Calculated properties

## Cl⁻-induced W–O bond scission in the WO3 model cluster WO2(OH)-OWO2OH in water, 3 additional explicit waters, etchant concentration 1 mol/L, via initial coordination of the entering group to the metal
PBE0-D3(BJ)/SMD//B3LYP-D4 results
remark: this method missed its lab check; the metal has fewer neighbors than in many solids, so may react far more easily than its film; the metal may hold too few waters; ωB97M-V's barriers on metals are below measured ones; forms with a further bridge, which can be much lower, were left out
Gibbs energy barrier at 25 °C (largest rise from the reactants or any minimum reached first): 39.2 kJ/mol
log10 of the Eyring rate per bond in s⁻¹ (25 °C, 1 mol/L of etchant): 5.9

## H3O⁺-mediated hydrolysis of the Si–C bond of the SiC or SiCO model cluster Si(OH)3-CH2SiH3 in water, with 3 extra explicit water molecules and 1 M etchant, via a direct route with no adduct, other than the lowest route identified
LC-ωPBE-D3(BJ)/SMD//B3LYP-D4 results
remark: this method missed its lab check; probably too high, as the hydronium must stay beside the bond
Gibbs energy barrier at 25 °C (largest rise from the reactants or any minimum reached first): 165.8 kJ/mol

## the aqueous cleavage of the Si-C bond of Si(CH3)3-CH3 (a cluster model of a low-k organosilicate) by F⁻, 3 further explicit waters, etchant at 1 mol/L, direct path with no adduct
PBE0-D3(BJ)/SMD//B3LYP-D4 results
remark: this method missed its lab check; B3LYP-D4 and ωB97M-V disagree, so the saddle may be misplaced
Gibbs energy barrier at 25 °C (largest rise from the reactants or any minimum reached first): 202.5 kJ/mol
log10 of the Eyring rate per bond in s⁻¹ (25 °C, 1 mol/L of etchant): -22.7

## the aqueous cleavage of the P-O bond of PO(OH)2-OPO(OH)2 (a cluster model of phosphosilicate glass) by water, 3 further explicit waters, in pure water, an alternative to the lowest path found, dissociative path
LC-ωPBE-D3(BJ)/SMD//B3LYP-D4 results
remark: this method missed its lab check; rough, as a constrained structure stands in for a saddle
Gibbs energy barrier at 25 °C (largest rise from the reactants or any minimum reached first): 137.1 kJ/mol

## the aqueous cleavage of the Si-N bond of Si(CH3)(NH2)2-NHSiH3 (a cluster model of SiCN) by acid hydrolysis with H3O⁺, 3 further explicit waters, etchant at 1 mol/L, associative path
LC-ωPBE-D3(BJ)/SMD//B3LYP-D4 results
remark: this method missed its lab check; probably overstates the barrier, as another protonated group would leave first; ωB97M-V's Si-N barriers are far below those from measured etch rates
Gibbs energy barrier at 25 °C (largest rise from the reactants or any minimum reached first, even off the path): 69.3 kJ/mol
log10 of the Eyring rate per bond in s⁻¹ (25 °C, 1 mol/L of etchant): 0.7

## bond-cleaving attack of water, assisted by H3PO4, on the Si–O bond of the SiON cluster model Si(NHSiH3)(OSiH3)(OH)-OSiH3 in the aqueous phase, 3 additional explicit water molecules, 1 M etchant, associative pathway, not the lowest path found
ωB97M-V/C-PCM//B3LYP-D4 results
remark: this method missed its lab check
Gibbs energy barrier at 25 °C (largest rise from the reactants or any minimum reached first): 99.2 kJ/mol

## aqueous cleavage of the Sn-O bond of Sn(OH)3-OGa(OH)2(H2O) (a cluster model of an oxide of In, Ga, Zn or Sn, such as IGZO or ITO) by H2O2 (keeping its O-O bond), alternative path (not the lowest found) with the incoming ligand adding to the metal first, 3 extra explicit waters, 1 M etchant
r²SCAN-D4/SMD//B3LYP-D4 results
remark: this method missed its lab check; the metal has fewer neighbors than in many solids, so may react far more easily than its film; the metal may hold too few waters; ωB97M-V's barriers on metals are below measured ones; forms with a further bridge, which can be much lower, were left out
Gibbs energy barrier at 25 °C (largest rise from the reactants or any minimum reached first): 45.2 kJ/mol

## aqueous cleavage of the B-O bond of B(OH)2-OPO(OH)2 (a cluster model of borophosphosilicate glass) by F⁻, 3 added explicit waters, c(etchant) = 1 mol/L, along the associative path
DLPNO-CCSD(T)/CBS//B3LYP-D4 plus ωB97M-V/SMD solvation results
remark: this method missed its lab check
Gibbs energy barrier at 25 °C (largest rise from the reactants or any minimum reached first): 32.6 kJ/mol
log10 of the Eyring rate per bond in s⁻¹ (25 °C, 1 mol/L of etchant): 7.1

## the aqueous cleavage of the Ge-O bond of Ge(OH)3-OSi(OH)3 (a cluster model of SiGe's oxide) by HF2⁻, 3 further explicit waters, etchant at 1 mol/L, associative path
ωB97M-V/SMD//B3LYP-D4 results
remark: this method missed its lab check
Gibbs energy barrier at 25 °C (largest rise from the reactants or any minimum reached first, even off the path): 30.4 kJ/mol
log10 of the Eyring rate per bond in s⁻¹ (25 °C, 1 mol/L of etchant): 7.5
log10 of the second-order Eyring rate constant per bond in L mol⁻¹ s⁻¹ (25 °C, dilute limit): 9.8

## aqueous Sc-O scission with the HF/H3O⁺ pair as the etchant (ScF2(H2O)-OSc(OH)2(H2O) cluster for Sc2O3), alternative to the lowest reaction path found, bond from metal to entering group formed first, 3 extra explicit waters, c(etchant) = 1 mol/L, etchant fragments already together
r²SCAN-D4/SMD//B3LYP-D4 results
remark: this method missed its lab check; the metal has fewer neighbors than in many solids, so may react far more easily than its film; the metal may hold too few waters; ωB97M-V's barriers on metals are below measured ones; forms with a further bridge, which can be much lower, were left out
Gibbs energy barrier at 25 °C (largest rise from the reactants or any minimum reached first): 40.0 kJ/mol

## the aqueous cleavage of the Si-C bond of Si(OH)3-CH2OH (a cluster model of a low-k film, as made or after a plasma) by HF, 3 further explicit waters, etchant at 1 mol/L, an alternative to the lowest path found, associative path
r²SCAN-D4/SMD//B3LYP-D4 results
remark: this method missed its lab check
Gibbs energy barrier at 25 °C (largest rise from the reactants or any minimum reached first): 141.7 kJ/mol

## aqueous-phase oxidation of Si(SiH3)F2-SiH3 (a model cluster for silicon) by ClO⁻ at the Si-Si bond, stepwise oxidation mechanism, 3 additional explicit waters, etchant concentration 1 mol/L
ωB97M-V/C-PCM//B3LYP-D4 results
remark: this method missed its lab check; rough, as its top isn't a saddle
Gibbs energy barrier at 25 °C (largest rise from the reactants or any minimum reached first, even off the path): 45.2 kJ/mol
log10 of the Eyring rate per bond in s⁻¹ (25 °C, 1 mol/L of etchant): 4.9

## aqueous cleavage of the Si-H bond of Si(OSiH3)3-H (a cluster model of silicon's native oxide) by HF with HCl, explicit solvation by 3 extra waters, 1 molar etchant in preassociated form, associative channel
LC-ωPBE-D3(BJ)/SMD//B3LYP-D4 results
remark: this method missed its lab check
Gibbs energy barrier at 25 °C (largest rise from the reactants or any minimum reached first): 89.8 kJ/mol
log10 of the Eyring rate per bond in s⁻¹ (25 °C, 1 mol/L of preassociated etchant): -2.9

## the aqueous cleavage of the Si-N bond of SiH3-NHSiH3 (a cluster model of hydrogen-rich nitride or polysilazane) by HF with H3O⁺, 3 further explicit waters, etchant at 1 mol/L, its parts already together, associative path
LC-ωPBE-D3(BJ)/SMD//B3LYP-D4 results
remark: this method missed its lab check; ωB97M-V's Si-N barriers are far below those from measured etch rates
Gibbs energy barrier at 25 °C (largest rise from the reactants or any minimum reached first): 27.9 kJ/mol
log10 of the Eyring rate per bond in s⁻¹ (25 °C, 1 mol/L of preassociated etchant): 7.9

## the aqueous cleavage of the Si-O bond of Si(OSiH3)3-OH (a cluster model of SiO2) by HF with H3O⁺, 3 further explicit waters, etchant at 1 mol/L, its parts already together, an alternative to the lowest path found, associative path
ωB97M-V/C-PCM//B3LYP-D4 results
remark: this method missed its lab check
Gibbs energy barrier at 25 °C (largest rise from the reactants or any minimum reached first): 83.0 kJ/mol

## HF-mediated Si–O bond scission in the SiO2 model cluster Si(OSiH3)F2-OSiH3 in water, 6 added explicit waters, c(etchant) = 1 mol/L, along the associative path
r²SCAN-D4/SMD//B3LYP-D4 results
remark: this method missed its lab check
Gibbs energy barrier at 25 °C (largest rise from the reactants or any minimum reached first): 35.7 kJ/mol
log10 of the Eyring rate per bond in s⁻¹ (25 °C, 1 mol/L of etchant): 6.5